We ran optB88-vdW on As2GaIn3Sb2 (Pm) (remark: doubtful: it includes the strain energy of another functional's geometry) and found that its enthalpy of formation is 0.03 eV atom⁻¹.